r2SCAN+rVV10 gives the ligand transfer F* + CCl4 → Cl* + CFCl3, which hands Cl to a top Zn atom (originally bonded to 4 F and 1 O) on fluorine-passivated wurtzite ZnO(101̄0) with 11.9 fluorine atoms per nm² (periodic surface cell, 1.34 nm² in area) (remark: not checked against measurements; the product has a lower form; the surface is metastable, as it has a lower form) an energy of reaction between the separated reactants and the separated products of -0.05 eV and an energy to desorb the gaseous product of 0.65 eV.
r2SCAN with HSE06 band edges + a polaron self-interaction correction gives a Ca substitutional on Al in corundum (Al₂O₃) (remark: this method missed its lab check on levels) an E_ZPL (electron capture, initial charge 0) of 6.26 eV, a reorganization energy for electron capture by the q = 0 defect of 1.57 eV, an average vibrational quantum for electron capture by a centre of charge 0 of 88 meV, a Huang–Rhys factor (lower bound) for electron capture in the 0 charge state of 17.7, a classical barrier for nonradiative electron capture in the 0 charge state of 3.51 eV and a FWHM at 300 K of the luminescence from electron capture by a centre of charge 0 of 0.91 eV.
DFT-HSE06 predicts that Ga₂LuNi (#63) (relaxed using the r2SCAN functional, a the shortest axis and b the longest) has a Sharvin conductance per unit area through the (001) plane of 0.383 ×10¹⁵ S/m², a Sharvin conductance per unit area through the (100) plane of 0.559 ×10¹⁵ S/m², a Sharvin conductance per unit area through the (010) plane of 0.385 ×10¹⁵ S/m², a Sharvin conductance per unit area through the (110) plane of 0.542 ×10¹⁵ S/m², a Sharvin conductance per unit area through the (101) plane of 0.530 ×10¹⁵ S/m² and a Sharvin conductance per unit area through the (011) plane of 0.429 ×10¹⁵ S/m².
DFT-r2SCAN predicts that Be on Ga's site next to S on O's site in beta-Ga2O3 (C2/m) (charge +3, at a 6-fold site of Ga and a 4-fold site of O, C1 but nearly Cs symmetry, atom: the defect's Be, with 3 O and 1 S as neighbours) (remark: the structure may be metastable in r2SCAN) has a largest wavenumber from the one-atom partial Hessian (rest of the lattice frozen) of 733 1/cm, a ν̃_E (intermediate-stiffness axis, all other atoms fixed) of 651 1/cm and a ν̃_E (softest axis, all other atoms fixed) of 528 1/cm.
PBE0-D3(BJ) gives the gas-phase reaction GaMe2(GeH3) → GaMe2 + GeH3 a Ga-Ge bond distance to the departing ligand in the reactant complex of 2.436 Å, a total Wiberg-Mayer bond index to the leaving ligand of 0.93, a reciprocal of the compliance constant of the bond that breaks of 129 N/m, a QTAIM charge of the leaving ligand in the reactant of -0.24 e and an electronic dissociation energy to frozen fragments of 289 kJ/mol.
rev-vdW-DF2//r2SCAN+rVV10 gives the reaction [C2H5O]* + Mo(NtBu)2(NMe2)2 → NMe2* + [C2H5O]Mo(NtBu)2(NMe2) (Mo(NtBu)2(NMe2)2 = bis(tert-butylimido)bis(dimethylamido)molybdenum) at a full inhibitor layer of ethanol (bound by EtOH → C2H5O* + ½ H2; 6.7 per nm²), less one molecule per cell, on bare tungsten(110) (1.48 nm² of surface per supercell) (remark: not checked against measurements; the reference layer relaxed to a lower form; the separated products may be too high) an E(separated products) − E(separated reactants) of 0.88 eV.
DFT-r2SCAN gives polar orthorhombic (Pca21) Hf₀.₅Zr₀.₅O₂ ((111) film, in-plane biaxial strain -3%, a single quasi-random Hf₁₆Zr₁₆O₆₄ configuration, best (lowest) unconstrained path found for reversing P in 32 f.u.) (remark: not checked against measurements; the path passes a structure below both polar states) a ferroelectric switching energy barrier of 22.0 meV per formula unit.
ωB97M-V/C-PCM//B3LYP-D4 predicts that the hydrolysis of the Si-Si bond in Si(OH)₃-SiH₃ (a cluster model of silicon) in aqueous solution (6 additional explicit water molecules, pure water, associative mechanism) (remark: this method missed its lab check) has a relative Gibbs energy of the pre-reactive complex (25 °C, separated reactants as zero) of 7.1 kJ/mol, a G(adduct intermediate) − G(separated reactants) at 25 °C of 83.4 kJ/mol, a ΔG(separated reactants → TS2) at 25 °C (H transfer with Si–Si bond breaking) of 95.0 kJ/mol and a Gibbs energy ΔG of the post-reactive complex relative to the reactants at infinite separation (25 °C) of -107.8 kJ/mol.
DFT-PBEsol predicts that wurtzite-structure ZnO with 66.7% of its cation sites occupied by Mg ((0001) film, biaxial strain ε = +2%, one quasi-random cation arrangement in a Mg₃₂Zn₁₆O₄₈ cell) (remark: not checked against measurements) has an a-axis lattice constant of 3.332 Å and a cell length c of 4.970 Å.
DFT (LDA) gives tetragonal (P42/nmc) ZrO2 with Gd on 12.5% of the cation sites, Si on 6.25% of the cation sites and compensating vacancies on 3.12% of the O sites (stress-free, one quasi-random Zr26Gd4Si2O62 cell) (remark: not checked against measurements; the tetragonal cell is distorted, and is tetragonal only on average) a shortest pseudocubic lattice parameter of 5.049 Å, an intermediate pseudo-cubic cell parameter of 5.094 Å and a maximum pseudocubic lattice parameter of 5.103 Å.
HSE06//r2SCAN+rVV10 gives the removal of one surface atom as SiH3(g) on 4H-SiC(0001), with one H on each top Si atom, after adsorbing 12.2 H per nm² (periodic surface cell, 0.98 nm² in area) (remark: not checked against measurements; a rebuilt layer, which a real surface needn't reach; an upper bound; on the hexagonally stacked one of this polytype's two terraces) a minimum removal energy over the sites sampled, any ligands coming from the surface of 2.98 eV.
r2SCAN+rVV10//rev-vdW-DF2 gives the reaction Ru(dmbd)(CO)3* → Ru(dmbd)(CO)2* + CO* on Ru(10-11) (dmbd: 2,3-dimethylbutadiene) (remark: this method puts whole depositions too far uphill) a ΔEr (each adsorbed species calculated separately) of -0.60 eV.
scalar-relativistic CCSD(T) gives an isolated pair of neutral Pt and Hg atoms (lowest electronic state found, classical scattering by the repulsive part of the potential, by centre-of-mass energy) (remark: not checked against measurements) a transport cross-section σtr at E = 100 eV of 5.99 Å² and a transport cross-section σtr at E = 300 eV of 3.98 Å².
r2SCAN+rVV10 gives SiH3(NMe2) adsorbed on bare Si(100), with buckled dimers (p(2×2)) (molecular adsorption, coverage 0.85 nm⁻²) (remark: at best metastable, as a reacted form is lower in r2SCAN+rVV10) a shortest N-Si bond length between adsorbate and surface of 1.94 Å, a maximum adsorption-induced Si–N bond length change of 0.160 Å, a maximum adsorption-induced C–N bond length change of 0.040 Å and a maximum adsorption-induced Si–H bond length change of -0.016 Å.
transition-state theory on rev-vdW-DF2//r2SCAN+rVV10 predicts that the reaction O-H* + Ru(chd)(CO)3 → O-Ru(CO)3(chd·H)* (Ru(chd)(CO)3 = tricarbonyl(1,3-cyclohexadiene)ruthenium) at a full inhibitor layer of acetic acid (bound by AcOH + OH* → C2H3O2* + H2O; 3.4 per nm²) on OH-terminated amorphous SiO₂ (4.1 OH nm⁻²) (1.45 nm² supercell, gas pressure 10 Pa) (remark: not checked against measurements; one patch of a glass that a learned potential made; the product can fall back, so it assumes a further step that takes 1 s; the slab has a lower form; with estimated vibrations) has a log10 of the net rate per site in s⁻¹ at 150 °C, ignoring competing reactions of -33.6, a log10 of the net rate per site in s⁻¹ at 250 °C, ignoring competing reactions of -30.2 and a log10 of the net rate per site in s⁻¹ at 350 °C, ignoring competing reactions of -27.8.
DFT-HSE06 gives cation-anion co-doped m-ZrO₂ (P21/c), Nb on 12.5% of cation sites, N on 6.25% of anion sites (zero stress, one Zr₂₈Nb₄O₆₀N₄ special quasirandom structure (SQS)) (remark: not checked against measurements) a shortest pseudocubic lattice parameter of 5.125 Å, an intermediate pseudo-cubic cell parameter of 5.172 Å and a maximum pseudocubic lattice parameter of 5.312 Å.